At the PBEsol level, Si at the Sb position (Si_Sb) (site 1 of 3) in Sr2Ni3AuSb4 in C222 (on 1 of 12 sublattice sites) shows a DOS within ~0.4 eV of EF of 0.491 states/eV per atom.
At the PBEsol level, Al at the Cr position (Al_Cr) in CrIr3 in Pm-3m (on 1 of 8 sublattice sites) shows a DOS within ~0.4 eV of EF of 0.753 states/eV per atom, a spin polarisation near the Fermi level of 29.17 %, a total spin moment per cell of 6.678 μ_B and a largest single-site spin moment (m_max) of 1.659 μ_B.
At the r2SCAN level, a neutral missing Co atom (v_Co) in W2Rh3Co3 in P-6m2 (supercell size: 24 atoms) shows a DOS within ~0.4 eV of EF of 0.626 states/eV per atom, a spin polarisation near the Fermi level of -10.69 %, a total spin moment per cell of 9.594 μ_B and a largest single-site spin moment (m_max) of 1.555 μ_B.
At the r2SCAN-L level, Ti2Co3Al3 in P4mm shows a DOS within ~0.4 eV of EF of 0.630 states/eV per atom.